First-principles data

the aqueous cleavage of the Ge-O bond of GeH2(SiH3)-OH (a cluster model of SiGe) by H3PO4, 3 further explicit waters, etchant at 1 mol/L, an alternative to the lowest path found, associative path / ωB97M-V/C-PCM//B3LYP-D4 (remark: this method missed its lab check; rough, as a constrained structure stands in for a saddle) / Gibbs free energy barrier at 25 °C (largest rise from the reactants or any preceding minimum): 78.5 kJ/mol
cleavage of the IrOCl$_2$–Cl bond in gas-phase IrOCl$_3$ / r2SCAN-D4//ωB97X-D3(BJ) (remark: not checked against measurements) / BDE at 0 K: 2.25 eV
fcc Rh(111) with 4.0 nm⁻² of Cl, randomly deposited and then annealed, mean of 2 samples, 100 Å² surface cell / DFT (r2SCAN) / average Rh–Cl bond length between deposited atoms and the substrate: 2.44 angstrom
loss of one H atom from adsorbed CH$_3$C to the Ru(10-11) surface, leaving CH$_2$C* and H* / optB88-vdW//rev-vdW-DF2 (remark: the same calculation in rev-vdW-DF2 missed its lab check) / activation barrier relative to the adsorbed reactant: 0.67 eV